{"formula": "Bi₂InS₄I", "sg": "C2/m, monoclinic", "xc": "r²SCAN", "CBM effective mass [m0]": 0.38}
{"formula": "Sr₂Sb₂O₂Te₃", "sg": "C2/m, monoclinic", "xc": "HSE", "formation energy from the elements [eV per atom]": -1.43}
{"formula": "Cs₂AgAuCl₂Br₄", "sg": "I4/mmm, tetragonal", "case": "Se dopant on a Cl site, site fraction 1/8", "xc": "HSE", "remark": "doubtful: the run may have ended in a false, metastable or unconverged electronic or spin state", "calculated largest spacing between adjacent energy levels near the Fermi level [eV]": 0.212, "calculated energy separation between the highest filled and lowest empty states [eV]": 0.000, "largest local spin magnetic moment μ_spin [μ_B]": 0.752}
{"formula": "rock-salt ZrN", "sg": "Fm-3m", "case": "(001) surface, 20.5 Å film", "xc": "WC", "near-Fermi-level density of states (DOS, window half-width ≈ 0.2 eV) [states/eV per atom]": 0.347}
{"formula": "SrMg₂PtIn", "sg": "I4mm, tetragonal", "case": "neutral Mg-on-Pt antisite defect, 25-atom cell, chemical potentials of the pure elements", "xc": "WC", "remark": "doubtful: it includes the strain energy of another functional's geometry", "ΔEf [eV]": 2.11}
{"formula": "InAl₂As₃", "sg": "Pmn2₁, orthorhombic", "xc": "r²SCAN", "cell length a [Å]": 4.108, "lattice parameter b [Å]": 12.38, "unit cell dimension c [Å]": 5.804}
{"formula": "Zr₂VTe₆", "sg": "C2/m, monoclinic", "case": "2D slab, 1 ML", "xc": "r²SCAN+D3(BJ)", "⟨dNN⟩ [Å]": 2.816, "separation of the outermost nuclei along the surface normal [Å]": 3.618, "cell length a [Å]": 3.913, "lattice parameter b [Å]": 19.95}
{"formula": "Co₂WSi₂", "sg": "I4/mmm, tetragonal", "xc": "MACE-MPA-0 (machine-learned potential)", "minimum optical phonon frequency ω_min at the Γ point (imaginary modes negative) [1/cm]": 67.53}
{"formula": "ZrTaSeTe₃", "sg": "P3m1, trigonal", "case": "neutral Ta-on-Zr antisite defect, 24-atom cell, chemical potentials of the pure elements", "xc": "TM", "remark": "doubtful: it includes the strain energy of another functional's geometry", "ΔEf [eV]": 1.93}
{"formula": "AlB2-type VB2", "sg": "P6/mmm", "case": "Ta substituting for V, 1 in 8", "xc": "DFT-LDA", "near-Fermi-level density of states (DOS, window half-width ≈ 0.4 eV) [states/eV per atom]": 0.410}
{"formula": "ordered Mo₀.₅W₀.₅SiGe", "sg": "Cmmm, orthorhombic", "xc": "PET-OMat-S (machine-learned potential)", "MoSiGe–WSiGe mixing energy (Cmmm endmembers as reference) [meV per atom]": 0.453}
{"formula": "La₆In₂C", "sg": "Fm-3m, cubic", "xc": "GGA-PBEsol", "near-Fermi-level density of states (DOS, window half-width ≈ 0.4 eV) [states/eV per atom]": 0.991}
{"formula": "awaruite (Ni₃Fe)", "case": "Hf dopant on a Fe site, site fraction 1/8", "xc": "r²SCAN+rVV10", "energy of substitution [eV]": -0.59}
{"formula": "ordered Cd₀.₈Hg₀.₂S₀.₈Te₀.₂", "sg": "Imm2, orthorhombic", "xc": "GGA-PBEsol", "atomic volume [Å³ per atom]": 26.5}
{"formula": "MoSTe", "sg": "P-6m2", "case": "Bi substituting for Te, 1 in 8", "xc": "r²SCAN", "calculated energy separation between the highest filled and lowest empty states [eV]": 0.000}
{"formula": "NiAl₈", "sg": "I4/mmm, tetragonal", "case": "Sn dopant on an Al site (next to 11 Al and 1 Ni), site fraction 1/24", "xc": "HSE", "near-Fermi-level density of states (DOS, window half-width ≈ 0.4 eV) [states/eV per atom]": 0.320}